DFT results

Task: estimate the CCSD(T)//ωB97X-D3(BJ) result for SiH4 + HCl → SiH3Cl + H2 (gas-phase protonolysis).
Answer: reaction enthalpy at 298 K -72.7 kJ/mol